Calculated properties

According to TASK, FeLu2KO6 in R-3 has a magnetic moment per atom of 0.30 Bohr magnetons per atom.

According to PBEsol, Pd2LaMgGe2 in P-3m1 has a bulk modulus K of 102 GPa.

According to SCAN+rVV10, BaBi2O4 in Cmcm has a theoretical minimum vertical band gap of 1.639 eV.

At the rVV10 level, Sn4Se7S in R3m shows an average volume per atom of 27.1 Å3/atom.

At the WC level, VNb2C3 in P-3m1 shows a density of states N(E) averaged over approximately E_F ± 0.2 eV of 0.426 states/eV per atom.

According to PET-OMAD-S (machine-learned potential), Mg5Se2Te3 in I-4m2 has a bulk modulus K of 39 GPa.

According to HSE06+D3(BJ), TiTe2 in P63mc (+3% biaxial strain in the (0001) plane) has a density of states N(E) averaged over approximately E_F ± 0.2 eV of 0.335 states/eV per atom, an elastic strain energy of 11.93 meV atom⁻¹ and an average of the two in-plane principal stresses (tension taken as positive) of 2.670 GPa.

According to PBEsol, SnLa2CaO6 in R3 has a single-crystal elastic constant C13 of 66.90 GPa, a single-crystal elastic constant C33 of 105.2 GPa, a single-crystal elastic constant C44 of 55.97 GPa, an isotropic Poisson ratio (VRH) of 0.287, a longitudinal wave velocity of the polycrystalline aggregate of 5.365 km/s and an isotropic aggregate V_S of 2.934 km/s.

According to r2SCAN, AgRbSe in P4/nmm (remark: without LO-TO splitting) has a maximum zone-center phonon frequency (no LO-TO splitting) of 133 cm^-1.

At the HSE06 level, Sc2GaAlN4 in P4mm shows a density of 4.955 g/cc, a mean nearest-neighbour distance of 2.033 Å, a lattice parameter a of 3.097 Å, a unit-cell parameter c of 8.476 Å and an average Ga-site bond length (6 nearest neighbors) of 2.143 Å.

At the TPSS level, RhLaP in P-6m2 shows a density of states N(E) averaged over approximately E_F ± 0.2 eV of 0.664 states/eV per atom and a mean Fermi speed of 4.114 10⁵ m/s.

According to PBEsol, Au2Te2Se in C2/m has a bulk modulus K of 90 GPa.

According to PBEsol, ScY2CuN in P4/mmm has an in-plane ρ_0 × λ (⊥ c) of 18.09 10⁻¹⁶ Ω m², a c-axis resistivity–mean free path product of 16.36 10⁻¹⁶ Ω m², an isotropic Poisson ratio (VRH) of 0.243, a longitudinal wave velocity of the polycrystalline aggregate of 5.822 km/s, an isotropic aggregate V_S of 3.391 km/s and an elastic Debye temperature θ_D of 418.7 K.

At the HSE06 level, Sn2ScLiO6 in R3 (+2.4% uniaxial strain along [0001]) shows a lowest zone-center optical phonon frequency (negative if imaginary) of 151.0 cm^-1.

At the PBEsol+D3(BJ) level, Cd3SnSSe3 in R3m (at 1.5 GPa) shows a density of states N(E) averaged over approximately E_F ± 0.2 eV of 0.135 states/eV per atom.

At the SevenNet-0 (machine-learned potential) level, AuNiTa2 in P4mm (remark: doubtful: it relaxed to a cell whose proportions differ from the given one's by over 8%) shows an average volume per atom of 16.3 Å3/atom.

At the PBEsol level, Hf2CN4 in P-3m1 shows a single-crystal elastic constant C13 of 118.7 GPa, a single-crystal elastic constant C33 of 345.2 GPa, a single-crystal elastic constant C44 of 15.83 GPa, an isotropic Poisson ratio (VRH) of 0.413, a longitudinal wave velocity of the polycrystalline aggregate of 5.192 km/s and an isotropic aggregate V_S of 1.994 km/s.

At the PBEsol level, HfNi in P2_1/m shows a lattice parameter a of 3.212 Å, a unit cell dimension b of 4.026 Å, a unit-cell parameter c of 5.087 Å, a density of 12.53 g/cc, a mean nearest-neighbour distance of 2.609 Å and a conventional unit-cell parameter β of 107.1 °.

According to rVV10, SnIn2F4 in I4/mmm has a single-crystal elastic constant C13 of 18.50 GPa, a single-crystal elastic constant C33 of 32.69 GPa, a single-crystal elastic constant C44 of 17.07 GPa and an isotropic Poisson ratio (VRH) of 0.282.

According to r²SCAN+SOC, PbGeSi6 in Cm has an average volume per atom of 22.4 Å3/atom.

According to AM05, FeScBa2O6 in Fm-3m (remark: not the ground state) has a maximum spin magnetic moment on a single atom of 2.226 μB.

According to PET-OMAD-S (machine-learned potential), VYS4 in I4_1/a (remark: without LO-TO splitting) has a maximum zone-center phonon frequency (no LO-TO splitting) of 458 cm^-1.

According to r2SCAN, Mn2ScSi2 in I4/mmm (remark: doubtful; without LO-TO splitting) has a maximum zone-center phonon frequency (no LO-TO splitting) of 432 cm^-1.

At the r2SCAN level, Cu2LuLaO2Se2 in P4mm (on the lattice of LaLuCu2O2Te2) (remark: doubtful) shows a ⟨ε_∞⟩ of 7.451 and a mean long-wavelength refractive index of 2.730.